## amorphous 2:1:1 indium-gallium-zinc oxide, O atom (bonded to 2 In and 1 Zn at 1.96 to 2.10 Å), non-defective cell, melt-quench realization 2
r²SCAN with semicore states results
remark: such values missed their lab check; a learned potential made the glass
electric quadrupole coupling constant C_Q of the O-17 nucleus: 2.85 MHz

## substitutional Mn on the Al site at the Σ5(310)[001] symmetric tilt grain boundary of CsCl-type NiAl, 1.29 solute atoms/nm²
DFT-LDA results
magnetic moment of the Mn solute: 3.46 μB

## Ga$_{2}$O$_{3}$ in the amorphous state, Ga atom (bonded to 6 O; 3.88 Å from the defect) at an O vacancy holding one H (charge -1; as H on metal; the missing O was bonded to 3 Ga; nearest metals Ga at 1.6 Å, Ga at 1.6 Å, Ga at 2.1 Å, Ga at 3.3 Å and Ga at 3.4 Å)
LAK on r²SCAN geometries results
remark: such values missed their lab check; a learned potential made the glass; metals trap two of the electrons, and in HSE06 such forms are almost never as stable as charge +1
nuclear quadrupole coupling constant C_Q of ⁷¹Ga: -12.8 MHz

## the gas-phase reaction Rh(allyl)3 → Rh(allyl)2 + allyl
a collision-limit estimate on CCSD(T)//PBE0-D3(BJ) results
remark: not checked against measurements; the program warned about an electronic state
upper bound on log10(k∞/s⁻¹) at 200 °C: -5.5
upper bound on log10(k∞/s⁻¹) at 300 °C: -1.1
upper bound on log10(k∞/s⁻¹) at 400 °C: 2.0

## c-diindium trioxide, substitutional manganese impurity at the indium site (Mn$_\text{In}$), most stable configuration of each charge state
HSE results
remark: the supercell may bias an open shell's anisotropy; not checked against measurements
algebraically smallest eigenvalue of P$_{ij}$, the elastic dipole tensor, in the +1 charge state with E$_{F}$ at the valence-band edge (positive if the crystal expands): -12.6 eV
intermediate principal value of the elastic dipole tensor (positive = expansive) for charge state +1, Fermi level at the VBM: -12.6 eV
highest elastic dipole principal value for the defect with charge +1, Fermi level at the top of the valence band (expansion positive): -9.0 eV

## polar Pca2₁ phase of Hf$_{0.5}$Zr$_{0.5}$O$_{2}$ with 6.25 cat.% Ce, film orientation (111), biaxial strain +3%, alloy model: one Hf$_{15}$Zr$_{15}$Ce$_{2}$O$_{64}$ SQS, domain state: single, tensor axes: 1 = long axis, 3 = P direction from the fluorite reference
r²SCAN results
remark: not checked against measurements
second-order elastic constant C11: 141 GPa
second-order elastic constant C22: 331 GPa
second-order elastic constant C33: 337 GPa
second-order elastic constant C23: 83 GPa
second-order elastic constant C13: 11 GPa
second-order elastic constant C12: 27 GPa

## surface V_Si on PdSi(011) (MnP prototype, Si termination), ideal surface with the energetically preferred termination
r²SCAN results
remark: this method missed its lab check on pure metals' adatoms; this ideal face wouldn't be stable in equilibrium
E$_{m⊥}$, migration barrier perpendicular to the [100] direction: 1.24 eV
activation energy Q for diffusion transverse to [100], formation plus migration, at exact stoichiometry and 300 °C: 1.52 eV

## Nb grown pseudomorphically on Pd(100)
RPBE results
remark: the same calculation in r2SCAN+rVV10 missed its lab check on wetting; the program warned about an electronic state; the slab's magnetism may be an artefact
film growth energy per atom for ML 1 with unstrained bulk metal as the reference (negative sign = wetting): 0.21 eV
formation energy per atom of monolayer 2 relative to the unstrained bulk metal: -0.34 eV
formation energy per atom of monolayer 3 relative to the unstrained bulk metal: 0.28 eV
γ(1 ML/substrate) − γ(bare substrate), with μ$_{metal}$ = E$_{bulk}$: 0.43 J/m2
E$_{b}$ per atom at 1 ML vs. free atoms (positive = bound): 6.17 eV
energy per atom to bury the first monolayer beneath the top substrate layer: -1.36 eV

## CH$_{3}$CHO(a) → CH$_{3}$CO(a) + H(a) on the Cu(111) facet
harmonic transition-state theory on rev-vdW-DF2 results
remark: this method missed its lab check on barriers
log10 of the forward rate constant in s⁻¹ at 200 °C: 5.2
log10 of the forward rate constant in s⁻¹ at 300 °C: 6.4
log10 of the forward rate constant in s⁻¹ at 400 °C: 7.2
log10(k$_{rev}$/s⁻¹) at 300 °C, per site at unit coverages: 8.3
log10 of the reaction probability per incident gas molecule at 300 °C: -6.6

## amorphous Ta$_{2}$O$_{5}$ with 4.7 OH per 100 Å² of surface, H2 adsorbed on a full inhibitor layer of (dimethylamino)trimethylsilane (bound by SiMe3(NMe2) + H* → SiC3H9* + C2H7N; 3.9 per nm²), 1.27 nm² supercell
r²SCAN+rVV10 results
remark: one patch of a glass that a learned potential made; the slab has a lower form
interatomic distance of the closest molecule–surface hydrogen–hydrogen pair: 2.67 angstrom
net Bader charge of the adsorbed molecule: 0.00 e

## amorphous 1:3:2 indium-gallium-zinc oxide, O atom (bonded to 1 In, 2 Ga and 1 Zn; 2.70 Å from the defect) at an O vacancy holding one H (charge +1; as H on metal; the missing O was bonded to 1 In and 2 Ga; nearest metals Ga at 1.9 Å, Ga at 1.9 Å, In at 2.7 Å, Zn at 3.4 Å and In at 3.5 Å)
r²SCAN results
remark: such values missed their lab check; a learned potential made the glass
electric quadrupole coupling constant C_Q of the O-17 nucleus: -3.59 MHz
η$_{Q}$: 0.78

## Si(100)-(2×1), with one H on each dimer atom, reaction Si-H* + Ru(cymene)(chd) → Si-Ru(chd)(cymene·H)* (Ru(cymene)(chd) = (1,3-cyclohexadiene)(p-cymene)ruthenium), 1.18 nm² cell, gas at 10 Pa
transition-state theory on r²SCAN+rVV10 results
remark: this method missed its lab check on sticking probabilities; a higher saddle may lie on the way; a lower path may exist; crowded by its periodic images; the product can fall back, so it assumes a further step that takes 1 s; the product is barely a minimum; with estimated vibrations
log10 of the net rate per site in s⁻¹ at 150 °C, ignoring competing reactions: -17.5
log10 of the net rate per site in s⁻¹ at 250 °C, ignoring competing reactions: -16.9
log10 of the net rate per site in s⁻¹ at 350 °C, ignoring competing reactions: -16.5
log10 of the net rate per site in s⁻¹ at 450 °C, ignoring competing reactions: -16.2

## initially bare Pt(111), after adsorbing 5.0 H per nm², reaction 1/2 H2(g) → H(surface), 0.80 nm² cell
RPBE//r²SCAN+rVV10 results
remark: r2SCAN+rVV10 missed its lab check; r2SCAN+rVV10's magnetism here may be an artefact
mean energy change of the reaction on going from zero to this coverage: -0.33 eV
mean energy change of the reaction on going from 3.7 nm⁻² to this coverage: -0.27 eV

## cubic RhSi (rhodium monosilicide) [P2$_{1}$3], random vacancies on the Si sublattice, 12% of Si sites, equivalent to 6.2 per 100 total lattice sites
GGA-PBEsol results
crystal density: 8.46 g/cm³
volume dilatation referred to a perfect lattice of as many sites (uncertain by no less than 0.5 percentage points): -2.0 %

## InGaZnO$_{4}$ (amorphous, low density, 4.75 g/cm³), H atom (of a hydroxyl; nearest O at 0.966 and 2.90 Å; its O has In at 2.23 Å (which has 5 O), In at 2.26 Å (5 O), Zn at 2.37 Å (4 O)) at interstitial H (charge +1; as a hydroxyl; nearest metals In at 2.7 Å, In at 2.8 Å, Zn at 2.9 Å, In at 3.2 Å and In at 3.6 Å)
LAK on r²SCAN geometries results
remark: such values missed their lab check, which had only other elements; a learned potential made the glass; includes a lasting rearrangement of the glass
²H C_Q: 0.309 MHz
η$_{Q}$: 0.02

## tetragonal (P42/nmc) Hf0.5Zr0.5O2 with La on 6.25% of the cation sites, Ge on 3.12% of the cation sites and compensating vacancies on 1.56% of the O sites, stress-free, one quasi-random Zr15Hf14La2GeO63 cell
DFT-LDA results
remark: not checked against measurements
shortest pseudocubic lattice parameter: 5.059 angstrom
median of the three pseudocubic lattice parameters: 5.061 angstrom
maximum pseudocubic lattice parameter: 5.115 angstrom

## orthorhombic Rh$_{2}$Sb [Pnma], crystal structure from r2SCAN, cell edges b, a, c in order of increasing length
r²SCAN with spin–orbit coupling + Boltzmann transport with a constant relaxation time results
remark: the same calculation in r2SCAN missed its lab check on Hall coefficients for a constant mean free path
ordinary R$_{H}$ (B ∥ a, B → 0, 295 K): 0.252 ×10⁻¹⁰ m³/C
low-field Hall coefficient R$_{0}$ for H ∥ b at T = 295 K: 8.40 ×10⁻¹⁰ m³/C
weak-field ordinary Hall constant at 295 K for a c-axis field (positive if hole-like): 4.13 ×10⁻¹⁰ m³/C
directionally averaged low-field Hall coefficient R$_{0}$ at T = 295 K: 4.26 ×10⁻¹⁰ m³/C

## clean CoSi$_{2}$(111) surface with Si–Co–Si trilayer termination, C atom (in C6H16NSi; bonded to H, N and 2 C; one of 2 alike) of reacted SiH3(NiPr2) (split into C6H16NSi (on Co and Si) and H (on Co and Si)), at a coverage of 0.91/nm²
r²SCAN on r²SCAN+rVV10 geometries results
remark: other products may be lower
ground-state Bader charge of C: 0.30 e
Bader charge on C in the core-hole state, including the charge of the hole: -0.74 e
adsorbate's uptake of Bader electrons in response to core ionisation (overstates the charge transfer): 0.45

## amorphous hydrogenated silicon carbonitride (a-SiCN:H) containing 39 at.% hydrogen (Si$_{36}$N$_{22}$C$_{28}$H$_{54}$ model), reaction Si-CH3 + NH3 → Si-NH2 + CH4 of one molecule with one Si-CH3 bond, lowest value found among bonds of this type
PBE0-D3(BJ) on r²SCAN+rVV10 geometries results
remark: barely checked against measurements; the glass is a bond-switching model; probably about 0.2 eV too low, to judge by coupled cluster on molecules
TS energy (relative to the isolated molecule and bare glass): 1.57 eV

## substitutional La_Hf defect at the (010) 180° domain wall of Pca2_1 Hf$_{0.5}$Zr$_{0.5}$O$_{2}$, wall propagation with O ions staying in their original cation tetrahedra, tetragonal pattern conserved, in-register polar layers, layer-by-layer cation alternation along the c axis, defect in charge state -1 at (0, 0, 0) of the nonpolar parent phase's cell, 1 defect per 53 Å² of domain wall
r²SCAN+rVV10 results
remark: not checked against measurements; the wall slides freely from some places; a well on the path isn't counted; uncorrected for its images' field, which can attract the wall
overall barrier to wall passage through the defect, lower-barrier direction: 0.348 eV
maximum cumulative energy rise as the domain wall passes the defect, harder direction: 0.532 eV

## clean tungsten (110) versus OH-terminated amorphous SiO$_{2}$ (4.1 OH/nm²), initial uptake of (cyclopentadienyl)tris(dimethylamido)hafnium after the inhibitor acetylacetone (enol) (100 Pa; a layer with a one-molecule gap in each cell wherever it stays), gas-phase precursor at a pressure of 10 Pa
transition-state theory on r²SCAN+rVV10 (no better than guessing on published processes) results
remark: this method missed its lab check on sticking probabilities; first steps on ideal surfaces, not a film's selectivity; one patch of a glass that a learned potential made; the slab has a lower form; this approach missed its lab check on selectivity; uptake on W(110) may be too high
log10 of the uptake rate ratio of W(110) to SiO$_{2}$ at 150 °C: 0.0
log10 of the uptake rate ratio of W(110) to SiO$_{2}$ at 250 °C: -0.4
log10 of the uptake rate ratio of W(110) to SiO$_{2}$ at 350 °C: -1.9

## Pca2_1 Hf$_{0.5}$Zr$_{0.5}$O$_{2}$:(La,Ga) with 6.25% La and 6.25% Ga on the cation sublattice and 3.12% charge-compensating V_O on the O sublattice, cell relaxed to zero stress, single Hf$_{14}$Zr$_{14}$La$_{2}$Ga$_{2}$O$_{62}$ SQS, lowest-energy polarization inversion path found with no imposed uniformity, 32 f.u.
HSE06 on r²SCAN+rVV10 geometries results
calculated bandgap energy (at the transition state): 5.14 eV

## gas-phase reaction InMe2(OiPr) → InHMe2 + Me2CO
ωB97M-V//PBE0-D3(BJ) results
remark: not checked against measurements
ΔH‡_298K for a single step: 97.6 kJ mol⁻¹
Gibbs free energy of activation at 298 K and 1 bar (one step): 101 kJ mol⁻¹
Gibbs free energy of activation at 500 K and 1 bar (one step): 102 kJ mol⁻¹
Gibbs free energy of activation at 700 K and 1 bar (one step): 103 kJ mol⁻¹

## cubic RuAl (ruthenium monoaluminide) [Pm-3m], free-standing (111) slab, 0.78 nm thick,, 9-atomic-layer slab, Al termination on both surfaces, 300 K, current ∥ [1-21]
r²SCAN results
remark: not checked against measurements
ballistic-limit G/W: 5.00 G₀/nm
Sharvin conductance per unit area: 0.500 ×10¹⁵ S/m²
(G$_{bal}$/A)/(G$_{bal}$/A)_bulk: 0.366
conductivity ratio σ/σ$_{bulk}$ assuming equal, constant relaxation times: 0.192

## α-cristobalite SiO$_{2}$(101) surface with a single-silanol density of 4.9 nm⁻², reaction O-H* + Ru(EtCp)(dmpd) → O-Ru(dmpd)* + EtCpH (first ligand exchange; dmpd = 2,4-dimethylpentadienyl), 1.63 nm² surface cell
r²SCAN+rVV10 results
remark: this method missed its lab check on barriers
activation energy from the adsorbed state: 1.77 eV
transition state energy with respect to the isolated reactants: 0.67 eV
reverse barrier height with respect to the products in their adsorbed state: 0.81 eV
energetic span of the reaction path, desorption included (largest rise from any state to a later one): 2.72 eV

## cubic Al (aluminium) [Fm-3m], substitutional In solute on the Al site at a coherent (111) twin boundary
r²SCAN (VASP) results
remark: this method missed its lab check
Δγ per 1% of sites (dilute random solution estimate): -1.4 mJ/m²

## amorphous 1:3:6 indium-gallium-zinc oxide, Ga atom (bonded to 4 O; 3.66 Å from the defect) at an O vacancy holding one H (charge -1; as H on metal; the missing O was bonded to 2 Ga and 2 Zn; nearest metals Ga at 1.8 Å, Ga at 2.2 Å, Zn at 2.4 Å, Zn at 2.6 Å and Zn at 2.9 Å)
HSE06 on r²SCAN geometries results
remark: such values missed their lab check; a learned potential made the glass; metals trap two of the electrons, and in HSE06 such forms are almost never as stable as charge +1
nuclear quadrupole coupling constant C_Q of ⁷¹Ga: 13.9 MHz

## TiN(100) surface without adsorbates, recoil ejection of N from the surface, kick 25° from the outward normal at a random open azimuth to the N atom, which has 5 N-Ti bonds to the surface and is outermost, 0.71 nm² cell at 0 K, one trajectory after a recoil of 11.89 eV
r²SCAN molecular dynamics results
vertical rise Δz of N at 53.1 fs: 3.51 angstrom
vertical rise Δz of N at 69.18 fs: 4.05 angstrom

## zinc-blende gallium monoarsenide [F-43m], substitutional niobium impurity at the gallium site (Nb$_\text{Ga}$), best-case growth conditions for incorporation, μ_Nb = -1.35 eV and μ_Ga = -0.67 eV with the elemental standard states as zero
r²SCAN with HSE06 band edges results
remark: not checked against measurements
formation energy at the VBM for charge state +2: 2.12 eV
formation energy at the VBM for charge state +1: 2.07 eV
formation energy at the VBM for charge state 0: 2.37 eV
formation energy at the VBM for charge state -1: 4.05 eV
formation energy at the VBM for charge state -2: 6.06 eV
ΔH$_{f}$ (E$_{F}$ = E$_{VBM}$ + E$_{g}$/2): 2.37 eV

## the gas-phase ligand exchange CoCl2 + AlH3 → CoHCl + AlH2Cl
ωB97X-D3(BJ) results
298 K reaction entropy at 1 bar: 19.0 J/(mol K)
ΣZPE(products) − ΣZPE(reactants): 0.8 kJ mol⁻¹

## RuH(PF$_{3}$)(a) → Ru(PF$_{3}$)(a) + H(a) on the Ru(0001) facet
harmonic transition-state theory on rev-vdW-DF2 results
remark: this method missed its lab check on barriers; a bond is so stretched that an adsorbate may be little more than its pieces; a ligand is bound by another atom than usual
log10 of the forward rate constant in s⁻¹ at 200 °C: 11.5
log10 of the forward rate constant in s⁻¹ at 300 °C: 11.8
log10 of the forward rate constant in s⁻¹ at 400 °C: 12.0
log10(k$_{rev}$/s⁻¹) at 300 °C, per site at unit coverages: 10.3

## tetragonal CuAl$_{2}$ (copper dialuminide) [I4/mcm], free-standing (100) slab, 1.7 nm thick,, 17 atomic planes thick, aluminum outermost on each side, initially 1.09 Å from the aluminum plane beneath, conduction along [010] at 300 K
RPBE on rescaled r²SCAN geometries results
remark: not checked against measurements
ballistic-limit G/W: 18.0 G₀/nm
Sharvin conductance per unit area: 0.806 ×10¹⁵ S/m²
(G$_{bal}$/A)/(G$_{bal}$/A)_bulk: 0.855
conductivity ratio σ/σ$_{bulk}$ assuming equal, constant relaxation times: 0.747